chalcopyrite silver aluminum sulfide, (001) plane strained biaxially by +1.2% / PBEsol / lowest Γ-point phonon frequency excluding acoustic modes (imaginary reported as negative): 34.84 1/cm / lattice thermal conductivity at 300 K, averaged over x, y and z: 1.173 W m⁻¹ K⁻¹ / phonon thermal conductivity perpendicular to the c-axis at 300 K: 1.236 W m⁻¹ K⁻¹ / phonon thermal conductivity along the c-axis at 300 K: 1.048 W m⁻¹ K⁻¹ / isotropic average of the lattice thermal conductivity tensor at 300 K in the absence of isotopic disorder: 1.178 W m⁻¹ K⁻¹
La1 Rh2 Zn4 in I4/mmm / r²SCAN / mass per unit volume: 8.817 g/cm^3 / average distance from each atom to its closest neighbor: 2.589 Å / a-axis length: 6.493 Å / unit-cell edge length c: 5.416 Å / ⟨dNN⟩ (Zn site, 9-fold coordination): 2.724 Å